one-shot HSE06 on r²SCAN+rVV10 orbitals and geometries predicts that a substrate-free Hf0.5Zr0.5O2 film with a thickness of 6 cation layers, cut parallel to the (100) plane of the polar Pca21 crystal (polar axis c, Hf and Zr in alternate planes, 1×2 cell, bare, doped with 2 N for O and 1 O vacancy per 51 Å² cell, dopants in the second cation layer at the face with the lower vacuum level before doping) (remark: not checked against measurements; the k-mesh can miss a band edge) has an ionisation energy (face with the higher vacuum level before doping) of 7.95 eV, an ionisation energy (face with the lower vacuum level before doping) of 7.96 eV, an electron affinity (face with the higher vacuum level before doping) of 2.99 eV, an electron affinity (face with the lower vacuum level before doping) of 3.00 eV and a computed E_gap (counting any surface states) of 5.0 eV. r²SCAN+rVV10 gives a freestanding ZrO2 membrane with (-101) faces and 8 cation layers, derived from the monoclinic P21/c polymorph (surface loading of 1 H2O for every 35 Å² of each face) (remark: the same calculation in HSE06 missed its lab check; sensitive to the arrangement of H; the k-mesh can miss a band edge) an average bulk-referenced IP of the two surfaces of 6.99 eV. one-shot HSE06 on r²SCAN+rVV10 orbitals and geometries gives a substrate-free HfO2 film with a thickness of 8 cation layers, cut parallel to the (011) plane of the polar Pca21 crystal (polar axis along c, 3 H2O adsorbed on each surface and 1 H⁺ transferred from the positive to the negative surface per 37 Å² cell) (remark: not checked against measurements; some molecules are loosely bound and turn easily; sensitive to the arrangement of H; the k-mesh can miss a band edge) an ionisation potential at the positive polar surface of 7.28 eV, an ionization energy of the negative polar surface of 7.36 eV, a χ (P⁺ surface) of 1.00 eV, a χ (P⁻ surface) of 1.08 eV and a computed E_gap (counting any surface states) of 6.3 eV.